GeSbTe3 in R3m, 2D sheet, 3 monolayers
functional: r2SCAN-L
remark: doubtful
work function: 4.9 eV